DFT results

With r²SCAN, we obtain for the 24 In atoms in amorphous InGaZnO4 (a-InGaZnO4) (non-defective cell, melt-quench realization 3) (remark: not checked against measurements; a learned potential made the glass) a standard deviation of per-atom In 1s binding-energy shifts in the initial-state approximation of 0.21 eV, a min. In 1s ΔEB (initial state, vs. mean) of -0.50 eV and a most positive initial-state In 1s chemical shift from the average binding energy of these indium atoms of 0.42 eV.